Computed values

| Compound | Case | Theory | Remark | Energy barrier relative to the adsorbed reactants [eV] | Transition-state energy relative to the separated reactants [eV] | Reverse activation barrier Ea,r with respect to the adsorbed products [eV] | Overall barrier Eb (biggest climb from any state to a downstream state, up to and including desorption) [eV] |
|---|---|---|---|---|---|---|---|
| α-cristobalite SiO2(101) with 4.9 single silanols per nm² | reaction O-SiH2(NEt2)* + NH2 → O-SiH(NEt2)* + NH3 (hydrogen abstraction by a radical; following O-H* + SiH2(NEt2)2 → O-SiH2(NEt2)* + HNEt2; the grafted Si is bonded to one O of the surface), 1.63 nm² cell | HSE06-D3(BJ)//r2SCAN+rVV10 with a ωB97M-V cluster correction | not checked against measurements; depends by tenths of an eV on whether the radical is hydrogen-bonded; depends on whether the radical takes a hydrogen bond | 0.25 | -0.14 | 1.09 | 0.53 |